{"formula": "RbKBaSnI6", "sg": "R3", "xc": "SG4", "remark": "doubtful: it includes the strain energy of another functional's geometry", "energy of mixing ΔE_mix (reference states: K2BaSnI6 and Rb2BaSnI6, both in space group R3) [meV atom⁻¹]": 1.152}